Calculations on Pb3S2Se(110) surface (I4/mmm) (11.9 Å slab) with PET-OMat-S (machine-learned potential) yield an E_surf of 0.12 J/m^2.
Calculations on zinc-blende GaSb(110) surface (F-43m) (4.4 Å slab) with PET-MAD-S 1.6+D3(BJ) (machine-learned potential) yield an E_surf of 0.59 J/m^2.
Calculations on ZrTiSi4(010) surface (Pmmn) (7.2 Å slab) with PET-MAD-S 1.6 (machine-learned potential) yield an E_surf of 1.74 J/m^2.
With r2SCAN+rVV10, we obtain for tetragonal BaFe2As2(100) surface (7.8 Å slab) (remark: doubtful) an E_surf of 1.51 J/m^2.
Calculations on Ti2NbN3(001) surface (I4/mmm) (12.8 Å slab) with PBEsol yield an E_surf of 1.58 J/m^2.
Calculations on the (100) surface of In2AlAs3 (I-4m2) (4.2 Å film) with PBEsol yield an E_surf of 0.53 J/m^2.
Calculations on orthorhombic ZnCl2(100) surface (12.8 Å slab) with PBEsol yield an E_surf of 0.30 J/m^2.
Calculations on AgInS2(11-20) surface (P3m1) (4.1 Å slab) with LDA (remark: doubtful: it includes the strain energy of another functional's geometry) yield an E_surf of 0.34 J/m^2.
With MACE-MPA-0 (machine-learned potential), we obtain for RbInS2(110) surface (I-42d) (5.2 Å slab) an E_surf of 0.19 J/m^2.
In the lab, KCl (Fm-3m) shows a mean surface energy of 0.11 J/m² (298 K). With PET-OMat-S (machine-learned potential), we obtain for B2 KCl(110) surface (Pm-3m) (10.8 Å slab) an E_surf of 0.18 J/m^2.
With PBE, we obtain for WMoN2(10-10) surface (P-3m1) (9.8 Å slab) (remark: doubtful: it includes the strain energy of another functional's geometry) an E_surf of 1.98 J/m^2.
With SevenNet-0 (machine-learned potential), we obtain for RuNiAl2(110) surface (P4/mmm) (8.4 Å slab) an E_surf of 1.67 J/m^2.
With PBEsol, we obtain for ZrTaC2(110) surface (P4/mmm) (4.6 Å slab) (remark: doubtful: it includes the strain energy of another functional's geometry) an E_surf of 2.01 J/m^2.
Calculations on the (010) surface of Ni2PI (Cm) (7.4 Å film) with PBE yield an E_surf of 0.25 J/m^2.
Calculations on ZrMoN2(11-20) surface (P-6m2) (8.8 Å slab) with LDA (remark: doubtful: it includes the strain energy of another functional's geometry) yield an E_surf of 2.61 J/m^2.
With PBEsol, we obtain for HfCoNiSi2(100) surface (I-4m2) (3.7 Å slab) (remark: doubtful: the cells may differ in a second way, such as a distortion that only some of them made, so their differences needn't come from the stated change) an E_surf of 2.38 J/m^2.
Calculations on CaNi2Si(10-10) surface (P63/mmc) (3.4 Å slab) with LDA (remark: doubtful: it includes the strain energy of another functional's geometry) yield an E_surf of 1.99 J/m^2.
With PBEsol, we obtain for Fe2CoNiB2(110) surface (Fmm2) (7.1 Å slab) an E_surf of 2.84 J/m^2.
Calculations on Ga3Al3As3Bi2Sb(010) surface (Cm) (12.8 Å slab) with PET-OMat-S (machine-learned potential) yield an E_surf of 0.36 J/m^2.
With PET-MAD-S 1.6 (machine-learned potential), we obtain for TiMo3N2(010) surface (Imm2) (6.3 Å slab) an E_surf of 2.05 J/m^2.
With r2SCAN, we obtain for NiCu2(001) surface (Immm) (11.2 Å slab) (remark: doubtful: it includes the strain energy of another functional's geometry) an E_surf of 1.91 J/m^2.
With PBE, we obtain for AgCuAl3(11-20) surface (P3m1) (4.3 Å slab) an E_surf of 0.81 J/m^2.
Calculations on ReRu3(0001) surface (P63/mmc) (6.4 Å slab) with SevenNet-0 (machine-learned potential) yield an E_surf of 2.65 J/m^2.
Calculations on Na3Cl2Br(11-20) surface (P-6m2) (6.0 Å slab) with MACE-MPA-0 (machine-learned potential) yield an E_surf of 0.29 J/m^2.